| Formula | Functional | Remark | Eb of the adatom relative to the free atom (negative = bound) [eV] |
|---|---|---|---|
| isolated Co adatom on Cu(111) under 3% biaxial tensile strain | DFT-PBEsol | the same calculation in r2SCAN+rVV10 missed its lab check on metal adatoms | -3.305 |
| single Ru adatom on W(110) covered by one pseudomorphic Ag layer | r²SCAN+rVV10 | this method missed its lab check on metal adatoms; the clean slab's structure differs between functionals; the added element's arrangement is assumed | -3.213 |